B3PW91 run on InGa3TeS3 (P3m1), Zn substituting for Ga (site 1 of 3), 1 in 12 finished: theoretical E_LUMO − E_HOMO = 0.000 eV
PBEsol run on Sr₂Pd₂Ag (P4/mbm), In-on-Pd substitution, sublattice concentration 1/12 finished: electronic DOS in a window of about ±0.4 eV centered on the Fermi energy = 0.449 states/eV per atom
r²SCAN+rVV10 run on Ga₂SeS (Pm) finished: hole conductivity effective mass (directional harmonic mean) = 0.395 m_e
PET-OMAD-S (machine-learned potential) run on Ta₆W₅Mo (Immm), neutral Ta monovacancy (next to 1 Mo and 7 W), 24-atom supercell, referenced to the pure elements (remark: doubtful: the cell isn't fully relaxed) finished: ΔEf = 4.76 eV
PBEsol+SOC run on bcc Fe, (1 1 0) slab, slab thickness = 5.9 Å finished: electronic DOS in a window of about ±0.2 eV centered on the Fermi energy = 1.181 states/eV per atom, highest spin moment of any atom = 2.532 μ_B, maximum magnitude of the site-projected orbital moment = 0.052 μ_B
HSE06 run on Y5Ir2In4 (Pbam), neutral In vacancy (13-fold site), 44-atom cell, from the pure elements (remark: doubtful: it includes the strain energy of another functional's geometry) finished: ΔEf = 2.38 eV
r2SCAN run on ZrPtGe (Pnma) finished: E_form = -1.08 eV per atom
r2SCAN run on α-ThSi2-type LaGe₂, Si-on-Ge substitution, sublattice concentration 1/20 finished: electronic DOS in a window of about ±0.4 eV centered on the Fermi energy = 0.435 states/eV per atom